Formula & Functional & Remark & Adiabatic ionisation energy [eV] \\
\hline
gaseous C8H9 (SMILES C[CH]c1ccccc1) & ωB97M-V//ωB97X-D3(BJ) & not checked against measurements & 6.73 \\